DFT results

r2SCAN+rVV10 gives the band of the Ge-Cl stretch of Cl bonded to Ge (one mode per cell) at the reacting site before the step Cl* + H* → HCl(g) (with one atom from each of two neighbouring top atoms that aren't dimerised (GeH-Cl and GeH-H); each site atom also has an outer H) on H/Si(001)-(2×1) (fully covered apart from the reacting sites) (2.4 nm² cell) a mean length of the stretching bonds of 2.187 Å and a Cartesian force constant between the bond's two atoms (along the bond) of 11.3 eV/Å². rev-vdW-DF2 gives the band of the C-H stretch of CH3 bonded to C (mixed with the C-H stretch of CH2 bonded to C and N; the 2nd highest in wavenumber of 3 such; one mode per cell) at the reacting site after the step Hf(NEtMe)4 → Hf(NEtMe)3* + NEtMe* on pristine β-Si3N4(0001) (1.5 nm² cell) (remark: the product may have lower forms) a mean length of the stretching bonds of 1.109 Å.